Calculated properties

| Compound | Space group | System | Theory | Remark | Result |
|---|---|---|---|---|---|
| adsorbed H2O on Ir(100) | - | - | optB88-vdW//rev-vdW-DF2 | the same calculation in rev-vdW-DF2 missed its lab check | adsorption energy E_ads (negative = bound) -0.56 eV |
| thermal ALD of TiSi on Si-terminated TiSi(210) (axes b < c < a) from Ti(N(CH3)2)3Cp, then SiH4 | - | doses: 10 Pa for 2 s then 100 Pa for 10 s, with 5 s purges | a mean-field microkinetic model on rev-vdW-DF2 (worse than guessing on published processes) | this model missed its lab check; the model has no sink for the precursor's carbon, so any that stays limits growth; no growth of TiSi, with solid SiC favoured; that may be false, as this functional puts deposition too far uphill | net growth per cycle of silicon at a deposition temperature of 100 °C 0.00 atoms/nm²; net growth per cycle of titanium at a deposition temperature of 100 °C 0.00 atoms/nm²; net growth per cycle of silicon at a deposition temperature of 200 °C 0.00 atoms/nm²; net growth per cycle of titanium at a deposition temperature of 200 °C 0.00 atoms/nm²; net growth per cycle of silicon at a deposition temperature of 300 °C 0.00 atoms/nm²; net growth per cycle of titanium at a deposition temperature of 300 °C 0.00 atoms/nm² |
| zinc-blende InP | F-43m | Sn on In's site next to a vacancy of In, charge -2, atom: Sn with 4 P at 2.49 to 2.55 Å, part of the defect | HSE06 ΔSCF on r²SCAN geometries | such values missed their lab check, which had only other elements; one k-point can split like atoms by about 0.3 eV | Sn 3d BE shift referenced to the tin-on-indium defect with charge +1 -0.90 eV |
| decomposition of Ti(C6H6)2* to Ti(C6H6)* + C6H6* on C54-structured TiSi2(111) with Si termination and a precoverage of 13.2 H/nm² | - | slab cell with a surface area of 1.82 nm² | harmonic transition-state theory on RPBE//rev-vdW-DF2 | the layer has a lower arrangement that the search missed; the surface itself rearranges; counts from the reactant's rearranged layer; the search may have missed a lower arrangement of the layer; may include a further rebuilding of the surface; any barrier to entering the layer is left out; DFT didn't follow the whole path; the saddle is mainly another motion than the bond's breaking; may be too fast, as any rise to the separated fragments isn't counted | log10 of the probability of reaction per impinging gas molecule at 300 °C, provided the layer does not block it -19.3 |